Simulation summary

DFT (r2SCAN) run on monoclinic InCoSi (P2₁/m, No. 11), +3% biaxial strain parallel to (010) (remark: without LO-TO splitting) finished: highest Γ-point phonon frequency = 402 cm^-1